* amorphous InGaZnO4 (cooled at 270 K/ps), O atom (bonded to 1 In, 1 Ga and 2 Zn; 3.36 Å from the defect) (the lower in coupling of 2 such) at an O vacancy (charge 0; the missing O was bonded to 2 In and 1 Zn; nearest metals Zn at 1.7 Å, In at 1.9 Å, In at 2.4 Å, Zn at 2.9 Å and Zn at 3.1 Å): HSE06 on r2SCAN geometries (remark: such values missed their lab check; a learned potential made the glass) nuclear quadrupole coupling constant C_Q of ¹⁷O -3.46 MHz